Computed values

With DFT-r2SCAN, we obtain for In4HgTe3 in P2/c, No. 13 a computed bandgap energy of 0.00 eV.

With N12, we obtain for Ru2Pt2PdMn2Ni in C2/m, No. 12 (remark: doubtful: it includes the strain energy of another functional's geometry) a ΔH_f of 0.01 eV per atom.

With DFT-PBEsol, we obtain for ZnSnP14 in Pnma an average volume per atom of 19.3 Å3/atom.

Calculations on LuAlH6 in R-3m, No. 166 (at 6 GPa) with DFT-r2SCAN (remark: doubtful) yield a m_e* of 0.29 m₀.